First-principles data

PBEsol predicts that TiRu6Al5 (space group Cmmm) has a volume of 13.3 A^3/atom.
LDA+U predicts that F1 O1 Pu1 (space group P4/nmm) has a volume of 14.5 A^3/atom.